First-principles data

According to transition-state theory on rev-vdW-DF2//r2SCAN+rVV10, the reaction HfCp(NMe2)3 → C11H22HfN3* + H* (by C-H scission; HfCp(NMe2)3 = (cyclopentadienyl)tris(dimethylamido)hafnium) at a full inhibitor layer of hexafluoroacetylacetone (enol) (bound by Hhfac → C5HO2F6* + ½ H2; 2.0 per nm²) on clean W(110) surface (supercell area 1.48 nm², p_gas = 10 Pa) (remark: not checked against measurements; a product has no bond to the surface, and might desorb; with estimated vibrations) has a log10 of the reverse rate constant in s⁻¹ at 250 °C of 2.5.